{"formula": "HT-clinoenstatite MgSiO₃", "xc": "PBEsol", "minimum nearest-neighbour distance for Mg [Å]": 2.007}